Relaxed structures from a DFT study of N on O's site near the interface of amorphous HfO2 on amorphous InGaZn4O7

They can include metastable forms and reference structures, such as a clean host or a free molecule. Learned potentials proposed many of the starting structures, and made any amorphous part.

A periodic cell (Ga11Hf40In11NO156Zn44, charge +3, net moment 2 μB), relaxed in HSE06:
263
Lattice="11 0 0 0 11 0 0 0 26.5684" pbc="T T T"
O 4.404 8.743 0.315
O 0.19 7.277 0.617
O 6.904 8.988 0.646
O 3.063 6.563 0.658
In 1.243 2.65 0.81
Zn 2.367 8.37 0.885
O 9.666 9.506 0.911
Zn 10.953 10.93 0.872
Zn 7.391 7.065 1.037
O 1.722 10.105 0.985
Zn 3.249 0.242 1.349
O 6.113 5.618 1.323
Zn 5.847 1.913 1.405
O 5.166 0.082 1.545
O 1.434 4.578 1.451
In 7.959 10.545 1.549
Zn 4.259 5.605 1.904
O 10.658 1.627 1.965
Zn 5.542 9.125 2.008
Zn 10.162 7.911 2.203
O 2.466 1.746 2.358
O 5.08 3.483 2.424
O 7.579 1.377 2.564
O 8.745 4.072 2.683
Zn 6.772 4.428 2.722
O 8.422 7.181 2.737
Ga 9.139 2.326 2.854
Zn 1.428 5.223 3.209
O 4.054 9.021 3.314
O 6.977 9.781 3.389
Zn 0.866 1.761 3.642
O 3.346 5.625 3.641
In 3.584 3.026 3.676
O 0.009 6.42 3.722
O 10.232 9.102 3.938
N 3.896 10.064 3.945
In 8.942 5.629 4.135
Zn 6.079 0.305 4.176
Zn 8.131 8.56 4.346
O 1.664 3.466 4.357
O 9.926 1.804 4.513
O 6.973 4.786 4.633
O 2.078 8.202 4.768
Zn 10.083 10.861 4.769
O 4.972 1.896 4.856
Ga 0.26 7.843 4.855
O 1.249 0.246 5.098
Ga 3.324 6.76 5.11
Ga 2.508 9.887 5.372
Zn 6.242 3.266 5.512
O 8.175 7.117 5.63
O 4.938 7.311 5.723
Zn 0.904 4.55 5.874
O 9.928 4.879 5.873
Zn 9.472 2.983 6.142
Zn 6.425 6.064 6.093
O 8.851 10.327 6.124
O 6.022 10.781 6.179
O 2.26 5.877 6.409
O 10.957 7.818 6.644
Zn 4.626 1.12 6.686
Ga 1.138 1.314 6.667
O 7.684 2.336 6.696
Zn 5.363 8.936 6.729
Ga 7.626 0.425 6.936
O 0.383 2.942 6.929
O 5.271 4.418 6.882
O 3.395 9.622 6.92
In 9.338 6.517 7.338
O 2.809 1.135 7.375
Zn 10.115 9.511 7.447
O 0.047 0.258 7.695
Zn 3.66 5.139 7.661
O 7.575 5.447 7.973
Zn 1.538 7.251 7.989
O 6.259 8.258 8.337
O 5.206 1.909 8.409
In 6.51 3.576 8.432
Ga 2.61 10.379 8.514
O 7.604 0.173 8.73
Zn 0.625 3.869 8.738
O 10.851 5.697 8.68
O 9.304 8.319 8.785
O 1.337 9.042 8.816
O 3.337 6.8 8.911
O 2.575 4.062 8.975
Zn 3.302 2.261 9.179
Ga 0.198 0.905 9.43
Zn 4.562 8.258 9.459
Zn 5.678 0.484 9.633
In 6.722 6.404 9.617
O 4.135 10.164 9.628
O 1.997 0.708 9.802
O 10.665 2.583 9.798
In 7.634 9.287 9.831
O 5.317 4.846 9.988
Zn 8.223 1.305 10.43
O 7.341 3.083 10.379
Ga 10.3 5.934 10.438
In 10.889 8.968 10.384
O 10.039 10.886 10.367
In 3.294 5.439 10.543
O 8.447 6.089 10.825
O 6.046 7.95 10.838
O 4.076 2.026 11.002
O 0.529 7.133 11.053
O 6.874 10.956 11.094
Zn 5.566 3.291 11.378
O 8.918 8.861 11.506
Zn 8.44 4.238 11.604
In 3.312 10.943 11.552
O 10.442 4.553 11.665
Zn 10.771 2.617 11.771
O 1.556 9.792 11.918
O 3.708 6.919 12.043
O 2.295 4.56 12.136
Zn 2.055 7.949 12.175
O 9.069 1.609 12.279
Zn 9.371 10.632 12.26
Zn 2.77 2.625 12.422
Zn 8.312 7.359 12.55
Ga 5.162 7.937 12.578
O 4.704 9.721 12.591
O 1.02 1.825 12.977
Zn 6.351 10.787 12.957
Zn 0.518 5.454 13.089
O 5.138 4.004 13.152
O 3.738 0.943 13.438
O 6.55 7.024 13.407
O 8.184 4.108 13.53
Zn 3.472 5.065 13.675
Zn 1.026 10.87 13.712
O 6.547 1.622 13.777
O 1.394 7.119 13.782
Ga 8.273 2.286 13.856
O 9.581 6.651 13.865
O 10.196 9.977 13.872
Zn 6.496 5.078 13.961
Zn 10.753 8.131 14.335
O 7.165 9.597 14.287
O 2.963 3.176 14.435
O 10.921 4.265 14.641
Zn 4.074 10.258 14.616
Hf 4.82 2.227 14.689
O 4.52 8.192 14.722
O 2.186 9.731 14.888
Hf 1.131 2.692 14.992
O 9.313 1.536 15.17
Hf 9.291 5.278 15.363
Hf 2.578 7.718 15.424
Hf 8.741 10.338 15.372
O 3.102 5.759 15.457
Hf 6.508 7.848 15.518
O 0.979 0.863 15.612
O 7.278 5.901 15.598
O 4.776 0.68 16.015
O 5.117 3.774 16.03
O 8.484 8.351 16.102
O 8.214 3.778 16.228
O 0.649 7.968 16.165
O 7.548 0.48 16.547
O 10.249 10.021 16.622
O 1.823 3.317 16.822
Hf 1.318 10.285 16.872
O 5.408 6.576 17.019
O 5.886 9.108 17.004
Hf 3.398 4.612 17.112
O 9.842 6.049 17.15
Hf 8.757 2.079 17.203
O 2.914 8.768 17.192
Hf 6.606 4.728 17.363
Hf 10.084 8.071 17.444
Hf 5.864 0.068 17.656
O 1.951 0.701 18.096
O 10.26 3.517 18.068
Hf 4.492 7.939 18.182
O 10.167 1.05 18.303
O 7.27 2.861 18.319
O 3.001 6.217 18.306
Hf 0.926 2.311 18.52
O 4.901 4.254 18.491
O 7.693 5.805 18.743
O 0.319 9.419 18.655
O 8.766 8.685 18.929
O 7.513 0.273 19.011
O 4.74 9.889 18.962
O 5.114 1.495 19.217
O 2.347 3.796 19.226
Hf 9.55 5.089 19.175
O 0.379 6.904 19.409
Hf 9.393 10.621 19.563
O 5.685 7.455 19.834
Hf 1.925 5.703 20.046
Hf 4.207 3.228 20.082
Hf 7.222 1.981 20.269
Hf 7.696 7.707 20.296
O 8.65 3.642 20.393
Hf 1.076 8.752 20.36
O 0.646 2.004 20.542
Hf 4.367 10.976 20.545
O 2.818 7.599 20.587
O 2.416 10.293 20.598
O 10.965 4.682 20.733
O 8.994 1.127 20.847
O 9.035 6.421 20.895
O 5.925 3.401 21.105
O 10.899 10.335 21.075
O 3.343 1.662 21.193
O 3.641 5.046 21.161
O 8.39 9.528 21.329
O 6.188 0.519 21.424
Hf 10.013 2.732 21.567
Hf 4.728 7.42 21.645
Hf 1.599 0.701 21.831
O 4.751 9.462 21.888
O 10.966 8.001 22.136
O 6.753 7.998 22.187
O 1.463 6.002 22.323
Hf 10.314 5.886 22.365
O 7.911 2.542 22.691
O 5.749 5.906 22.68
Hf 6.612 10.07 22.696
Hf 6.606 4.097 22.914
Hf 9.905 9.891 22.865
O 10.874 1.194 22.957
O 1.89 3.385 23.058
Hf 3.106 4.822 23.127
O 1.612 9.77 23.077
O 10.376 3.963 23.201
O 3.603 7.334 23.346
O 8.335 5.529 23.366
Hf 1.579 7.753 23.49
O 4.704 3.539 23.637
O 8.295 10.898 23.603
O 2.363 1.038 23.815
O 8.832 8.335 23.89
Hf 7.181 7.067 24.076
O 5.745 0.561 24.236
Hf 0.594 2.559 24.432
O 5.876 8.816 24.536
Hf 7.809 1.585 24.62
O 0.075 6.764 24.592
Hf 4.01 2.013 24.828
O 10.802 9.705 24.818
O 7.225 3.652 24.929
Zn 9.183 4.22 24.885
O 2.631 5.78 24.896
O 9.562 2.191 25.101
Hf 1.791 10.511 25.056
O 5.688 6.174 25.288
O 2.277 8.491 25.302
Hf 4.1 7.323 25.434
O 2.426 2.962 25.66
Hf 9.884 8.109 25.686
O 3.677 0.157 25.842
O 0.047 4.151 25.797
O 8.322 6.859 25.908
O 0.75 1.034 25.994
Hf 5.62 10.294 25.954
Zn 5.959 4.447 26.211
O 5.161 2.655 26.33
Hf 1.194 5.709 26.331
O 7.281 0.521 26.36

A periodic cell (Ga11Hf40In11NO156Zn44, charge +3), relaxed in HSE06:
263
Lattice="11 0 0 0 11 0 0 0 26.5684" pbc="T T T"
O 4.413 8.728 0.355
O 0.17 7.268 0.605
O 6.928 8.994 0.648
O 3.053 6.562 0.658
In 1.279 2.629 0.813
Zn 2.379 8.382 0.923
O 9.704 9.515 0.872
Zn 7.407 7.069 1.043
Zn 0.08 10.867 0.96
O 6.127 5.622 1.319
Zn 3.256 0.231 1.365
Zn 5.88 1.915 1.416
O 1.438 4.567 1.448
O 5.176 0.076 1.546
O 1.756 10.033 1.462
In 8.005 10.568 1.521
Zn 4.274 5.616 1.893
O 10.718 1.629 1.963
Zn 5.597 9.137 2.03
Zn 10.175 7.928 2.201
O 7.647 1.438 2.425
O 2.518 1.773 2.366
O 5.114 3.486 2.425
O 8.784 4.105 2.676
Zn 6.805 4.43 2.713
O 8.431 7.203 2.738
Ga 9.188 2.356 2.812
Zn 1.425 5.22 3.204
O 7.059 9.851 3.388
O 4.202 9.02 3.468
Zn 0.907 1.755 3.643
O 3.362 5.608 3.632
In 3.607 3.079 3.682
O 0.023 6.433 3.717
O 10.239 9.114 3.938
In 8.958 5.652 4.134
N 4.12 10.053 4.092
Zn 5.954 0.236 4.195
O 1.671 3.48 4.357
Zn 8.16 8.597 4.364
O 9.931 1.814 4.49
O 6.992 4.8 4.627
O 2.1 8.203 4.731
Zn 10.073 10.88 4.749
Ga 0.284 7.862 4.843
O 4.968 1.931 4.875
O 1.269 0.251 5.084
Ga 3.329 6.76 5.095
Ga 2.543 9.89 5.335
Zn 6.263 3.279 5.501
O 8.188 7.132 5.632
O 4.951 7.329 5.684
Zn 0.909 4.553 5.875
O 9.936 4.882 5.87
Zn 9.477 2.981 6.12
Zn 6.435 6.077 6.084
O 8.843 10.331 6.109
O 5.984 10.772 6.211
O 2.271 5.886 6.4
O 10.979 7.828 6.636
Zn 4.631 1.172 6.697
Ga 1.146 1.304 6.658
O 7.686 2.334 6.689
Zn 5.328 8.922 6.775
Ga 7.613 0.422 6.922
O 0.392 2.933 6.92
O 5.277 4.434 6.874
O 3.354 9.56 6.93
In 9.35 6.517 7.334
O 2.815 1.111 7.375
Zn 10.109 9.513 7.428
O 0.05 0.252 7.686
Zn 3.663 5.139 7.659
Zn 1.59 7.306 7.942
O 7.576 5.455 7.971
O 5.202 1.933 8.424
In 6.516 3.59 8.426
O 6.25 8.249 8.351
Ga 2.611 10.38 8.509
O 7.594 0.174 8.719
Zn 0.614 3.865 8.728
O 10.82 5.675 8.684
O 9.303 8.327 8.775
O 1.34 9.047 8.837
O 3.345 6.806 8.897
O 2.568 4.066 8.97
Zn 3.292 2.266 9.188
Ga 0.196 0.899 9.422
Zn 4.556 8.26 9.497
Zn 5.678 0.489 9.625
In 6.719 6.408 9.617
O 4.136 10.171 9.628
O 1.995 0.715 9.8
O 10.658 2.576 9.792
In 7.632 9.294 9.829
O 5.312 4.854 9.989
Zn 8.225 1.31 10.421
O 7.338 3.087 10.377
Ga 10.291 5.926 10.437
In 10.87 8.96 10.371
O 10.031 10.886 10.359
In 3.285 5.449 10.535
O 8.44 6.089 10.831
O 6.061 7.961 10.849
O 4.067 2.035 11.008
O 0.512 7.131 11.061
O 6.875 10.964 11.088
Zn 5.559 3.298 11.372
O 8.914 8.863 11.504
In 3.305 10.951 11.549
Zn 8.434 4.237 11.605
O 10.437 4.549 11.667
Zn 10.765 2.614 11.763
O 1.547 9.809 11.925
O 3.699 6.963 11.991
O 2.299 4.575 12.141
Zn 2.039 7.962 12.166
O 9.065 1.609 12.277
Zn 9.373 10.633 12.255
Zn 2.762 2.632 12.422
Zn 8.301 7.359 12.544
Ga 5.154 7.947 12.58
O 4.703 9.734 12.592
O 1.014 1.832 12.976
Zn 6.353 10.791 12.95
Zn 0.515 5.46 13.084
O 5.132 4.004 13.154
O 3.728 0.949 13.44
O 6.539 7.024 13.407
O 8.179 4.11 13.532
Zn 3.465 5.049 13.691
Zn 1.023 10.871 13.707
O 6.543 1.622 13.778
O 1.391 7.124 13.777
Ga 8.268 2.287 13.853
O 9.571 6.654 13.864
O 10.19 9.98 13.873
Zn 6.49 5.079 13.959
Zn 10.745 8.132 14.327
O 7.158 9.597 14.286
O 2.953 3.176 14.441
O 10.916 4.271 14.64
Zn 4.069 10.261 14.609
Hf 4.814 2.226 14.687
O 4.51 8.189 14.71
O 2.182 9.736 14.893
Hf 1.118 2.691 14.988
O 9.308 1.541 15.17
Hf 9.284 5.28 15.36
Hf 2.569 7.722 15.419
Hf 8.735 10.339 15.368
O 3.093 5.762 15.46
Hf 6.501 7.849 15.513
O 0.967 0.862 15.61
O 7.27 5.903 15.598
O 4.77 0.68 16.013
O 5.109 3.775 16.031
O 8.476 8.353 16.099
O 8.206 3.781 16.228
O 0.637 7.973 16.16
O 7.542 0.482 16.545
O 10.235 10.026 16.629
O 1.811 3.32 16.819
Hf 1.307 10.284 16.87
O 5.4 6.575 17.018
O 5.876 9.106 16.997
Hf 3.388 4.611 17.111
Hf 8.749 2.083 17.201
O 9.832 6.049 17.15
O 2.905 8.764 17.192
Hf 6.598 4.729 17.36
Hf 10.073 8.07 17.441
Hf 5.859 0.065 17.649
O 1.939 0.705 18.088
O 10.252 3.521 18.067
Hf 4.482 7.935 18.181
O 10.156 1.054 18.305
O 7.263 2.86 18.319
O 2.991 6.213 18.307
Hf 0.917 2.315 18.513
O 4.894 4.255 18.49
O 7.685 5.805 18.748
O 0.309 9.412 18.657
O 8.753 8.677 18.928
O 7.506 0.269 19.009
O 4.742 9.884 18.957
O 5.114 1.494 19.214
O 2.338 3.794 19.225
Hf 9.543 5.09 19.178
O 0.367 6.896 19.415
Hf 9.384 10.615 19.551
O 5.668 7.447 19.838
Hf 1.917 5.7 20.046
Hf 4.203 3.231 20.079
Hf 7.214 1.974 20.267
Hf 7.679 7.697 20.293
O 8.644 3.632 20.391
Hf 1.071 8.746 20.363
O 0.627 2.007 20.536
O 2.405 10.3 20.549
Hf 4.358 10.975 20.532
O 2.811 7.594 20.581
O 10.953 4.678 20.741
O 8.985 1.113 20.853
O 9.022 6.417 20.901
O 5.92 3.397 21.108
O 10.889 10.329 21.069
O 3.329 1.664 21.166
O 3.628 5.042 21.168
O 8.367 9.516 21.32
O 6.174 0.516 21.427
Hf 9.997 2.726 21.572
Hf 4.707 7.415 21.65
Hf 1.591 0.699 21.792
O 4.729 9.461 21.881
O 10.95 7.999 22.143
O 6.729 7.994 22.191
O 1.452 6.008 22.328
Hf 10.302 5.879 22.371
O 7.907 2.539 22.693
O 5.729 5.897 22.684
Hf 6.576 10.063 22.701
Hf 9.859 9.881 22.837
Hf 6.597 4.091 22.918
O 10.886 1.173 22.964
O 1.692 9.741 23.011
O 1.865 3.399 23.064
Hf 3.094 4.823 23.137
O 10.359 3.951 23.21
O 8.316 5.522 23.365
O 3.584 7.337 23.357
Hf 1.552 7.745 23.507
O 4.692 3.53 23.644
O 8.267 10.896 23.591
O 2.399 1.045 23.759
O 8.795 8.342 23.892
Hf 7.16 7.057 24.078
O 5.702 0.552 24.244
Hf 0.594 2.548 24.438
Hf 7.813 1.578 24.624
O 0.046 6.744 24.59
O 5.841 8.804 24.55
O 10.842 9.643 24.729
Hf 4.031 1.992 24.831
O 7.227 3.642 24.936
Zn 9.182 4.211 24.894
O 2.604 5.792 24.899
Hf 1.807 10.512 24.935
O 9.571 2.163 25.107
O 5.664 6.161 25.289
O 2.269 8.524 25.333
Hf 4.088 7.326 25.447
O 2.418 2.931 25.648
Hf 9.871 8.11 25.676
O 0.045 4.132 25.799
O 3.63 0.125 25.863
O 8.315 6.849 25.901
O 0.797 0.943 26.008
Hf 5.607 10.28 25.973
Zn 5.96 4.439 26.22
O 7.276 0.49 26.322
O 5.162 2.64 26.336
Hf 1.177 5.703 26.343

A periodic cell (Ga11Hf40In11NO156Zn44, charge +2, net moment 1 μB), relaxed in HSE06:
263
Lattice="11 0 0 0 11 0 0 0 26.5684" pbc="T T T"
O 4.377 8.755 0.122
O 0.194 7.29 0.617
O 3.035 6.545 0.659
In 1.351 2.604 0.843
O 6.836 8.967 0.815
Zn 2.128 8.282 0.856
O 9.634 9.511 0.891
Zn 10.928 10.935 0.872
O 1.718 10.092 0.96
Zn 7.372 7.069 1.062
O 6.11 5.6 1.314
Zn 3.285 0.182 1.364
Zn 5.809 1.967 1.435
O 1.376 4.56 1.439
O 5.225 0.064 1.475
In 7.893 10.594 1.545
Zn 5.267 9.027 1.849
O 10.733 1.645 1.948
Zn 4.256 5.545 1.926
O 7.646 1.589 2.186
Zn 10.137 7.968 2.224
O 2.524 1.692 2.364
O 5.045 3.523 2.486
O 8.795 4.174 2.631
Ga 9.182 2.42 2.715
Zn 6.795 4.433 2.731
O 8.401 7.188 2.755
Zn 1.419 5.228 3.207
O 4.296 8.847 3.424
O 3.326 5.656 3.621
Zn 0.841 1.663 3.688
In 3.575 2.954 3.741
O 0.028 6.474 3.721
O 7.586 10.228 3.665
O 10.239 9.136 3.929
In 8.999 5.631 4.15
N 4.259 9.992 4.096
Zn 5.922 0.066 4.331
O 1.641 3.462 4.322
Zn 8.141 8.485 4.299
O 9.819 1.802 4.414
Zn 9.427 10.872 4.512
O 7.022 4.779 4.639
O 2.115 8.251 4.726
Ga 0.306 7.93 4.843
O 4.979 1.902 4.927
Ga 3.366 6.834 5.04
O 1.519 0.358 5.061
Ga 2.721 9.931 5.254
Zn 6.266 3.264 5.508
O 8.215 7.114 5.638
O 4.959 7.285 5.799
Zn 0.949 4.545 5.88
O 9.973 4.861 5.873
Zn 9.5 2.95 6.088
Zn 6.456 6.048 6.121
O 8.925 10.478 6.296
O 2.301 5.924 6.375
O 6.008 10.778 6.353
Ga 1.223 1.264 6.648
O 0.022 7.839 6.647
O 7.698 2.376 6.744
Zn 4.662 1.195 6.765
Zn 5.307 8.926 6.813
O 0.411 2.879 6.891
O 5.286 4.399 6.886
Ga 7.616 0.477 7.038
O 3.301 9.513 6.964
In 9.388 6.52 7.347
Zn 10.174 9.527 7.423
O 2.871 1.139 7.471
Zn 3.68 5.157 7.626
O 0.287 0.146 7.76
Zn 1.796 7.47 7.782
O 7.561 5.489 7.967
In 6.551 3.602 8.438
O 6.295 8.285 8.391
O 5.25 1.952 8.486
Ga 2.602 10.405 8.529
Zn 0.603 3.821 8.705
O 10.691 5.548 8.714
O 7.625 0.226 8.826
O 9.34 8.331 8.78
O 2.562 4.078 8.949
O 3.424 6.814 8.889
O 1.449 8.988 8.955
Zn 3.314 2.287 9.213
Ga 0.243 0.864 9.471
Zn 4.577 8.298 9.502
In 6.709 6.421 9.628
O 4.153 10.193 9.648
Zn 5.676 0.511 9.705
O 10.666 2.534 9.8
In 7.653 9.305 9.841
O 2.03 0.719 9.892
O 5.312 4.861 10.007
O 7.345 3.106 10.412
In 10.876 8.895 10.356
O 10.078 10.834 10.384
Zn 8.216 1.327 10.467
In 3.273 5.453 10.509
Ga 10.261 5.876 10.454
O 8.412 6.081 10.865
O 6.034 7.949 10.879
O 4.089 2.047 11.035
O 0.489 7.071 11.1
O 6.882 10.949 11.15
Zn 5.558 3.327 11.376
O 8.906 8.836 11.513
Zn 8.413 4.237 11.648
In 3.295 10.935 11.568
O 10.408 4.515 11.703
Zn 10.768 2.595 11.768
O 1.552 9.778 11.972
O 2.281 4.562 12.113
O 3.689 6.89 12.079
Zn 2.036 7.934 12.176
Zn 9.377 10.605 12.249
O 9.073 1.591 12.3
Zn 2.764 2.633 12.416
Zn 8.283 7.343 12.553
Ga 5.144 7.927 12.591
O 4.682 9.709 12.618
O 1.021 1.819 12.987
Zn 6.333 10.775 12.985
Zn 0.519 5.45 13.071
O 5.135 4.005 13.17
O 6.525 7.015 13.437
O 3.735 0.938 13.459
O 8.176 4.097 13.575
Zn 3.466 5.091 13.644
Zn 1.016 10.855 13.711
O 6.543 1.614 13.803
O 1.379 7.112 13.795
Ga 8.269 2.269 13.871
O 9.553 6.644 13.879
O 10.177 9.971 13.885
Zn 6.481 5.069 13.994
Zn 10.732 8.121 14.329
O 7.143 9.585 14.313
O 2.96 3.189 14.427
O 10.927 4.265 14.648
Zn 4.06 10.256 14.629
Hf 4.811 2.23 14.688
O 4.5 8.194 14.754
O 2.172 9.733 14.913
Hf 1.132 2.689 14.985
O 9.305 1.531 15.194
Hf 9.284 5.259 15.359
Hf 2.56 7.714 15.428
Hf 8.727 10.332 15.379
O 3.1 5.758 15.451
Hf 6.5 7.843 15.526
O 0.965 0.867 15.624
O 7.274 5.896 15.621
O 4.761 0.69 16.032
O 5.124 3.779 16.04
O 8.473 8.344 16.108
O 0.63 7.967 16.166
O 8.207 3.772 16.255
O 7.526 0.481 16.546
O 10.229 10.018 16.634
O 1.835 3.309 16.818
Hf 1.298 10.281 16.872
O 5.396 6.57 17.025
O 5.876 9.106 17.014
Hf 3.396 4.617 17.105
Hf 8.739 2.067 17.225
O 9.826 6.035 17.151
O 2.886 8.763 17.209
Hf 6.599 4.725 17.37
Hf 10.074 8.058 17.447
Hf 5.85 0.072 17.66
O 1.954 0.684 18.102
O 10.266 3.511 18.069
Hf 4.478 7.942 18.173
O 10.169 1.045 18.302
O 7.261 2.882 18.341
O 2.983 6.215 18.306
Hf 0.929 2.299 18.507
O 4.894 4.262 18.494
O 0.299 9.413 18.659
O 7.69 5.848 18.77
O 8.739 8.68 18.912
O 7.519 0.303 18.999
O 4.739 9.883 18.974
O 5.101 1.491 19.215
O 2.341 3.79 19.22
Hf 9.571 5.089 19.17
O 0.355 6.891 19.379
Hf 9.383 10.611 19.559
O 5.631 7.412 19.823
Hf 1.903 5.695 20.039
Hf 4.197 3.22 20.072
Hf 7.669 7.622 20.218
Hf 7.224 1.991 20.293
O 8.661 3.648 20.383
Hf 1.07 8.758 20.359
O 0.655 1.999 20.529
O 2.783 7.581 20.62
O 2.421 10.287 20.628
Hf 4.373 10.971 20.561
O 10.973 4.68 20.72
O 9.002 1.13 20.838
O 9.038 6.405 20.894
O 5.91 3.419 21.095
O 10.901 10.344 21.061
O 3.351 1.661 21.199
O 3.607 5.025 21.173
O 8.393 9.52 21.301
O 6.193 0.514 21.416
Hf 10.029 2.736 21.546
Hf 4.713 7.398 21.653
Hf 1.604 0.717 21.845
O 4.782 9.435 21.874
O 6.775 7.937 22.114
O 10.967 7.998 22.104
O 1.432 5.977 22.333
Hf 10.283 5.889 22.383
Hf 6.706 9.994 22.597
O 7.874 2.55 22.653
O 5.729 5.91 22.698
Hf 6.564 4.098 22.917
Hf 9.94 9.905 22.862
O 10.862 1.18 22.952
O 1.813 3.309 22.991
Hf 3.014 4.751 23.111
O 1.561 9.769 23.085
O 10.342 3.959 23.179
O 8.318 5.527 23.381
O 3.59 7.355 23.371
Hf 1.56 7.745 23.472
O 8.3 10.913 23.53
O 4.655 3.544 23.625
O 2.375 1.015 23.82
O 8.858 8.333 23.851
Hf 7.176 7.091 24.072
O 5.687 0.688 24.259
O 6.074 8.925 24.442
Hf 0.541 2.545 24.452
Hf 7.78 1.562 24.574
O 0.037 6.773 24.569
Hf 4.018 2.004 24.834
O 10.769 9.749 24.829
O 7.179 3.632 24.916
Zn 9.134 4.207 24.86
O 2.562 5.731 24.877
O 9.53 2.183 25.079
Hf 1.787 10.507 25.073
O 5.679 6.22 25.288
O 2.19 8.454 25.302
Hf 4.003 7.236 25.45
O 2.372 2.997 25.62
Hf 9.868 8.142 25.675
O 10.966 4.172 25.752
O 3.659 0.172 25.852
O 8.288 6.928 25.912
Hf 5.624 10.313 25.88
O 0.745 1.032 25.992
O 7.34 0.381 26.224
Zn 5.952 4.465 26.209
Hf 1.131 5.662 26.318
O 5.09 2.706 26.37
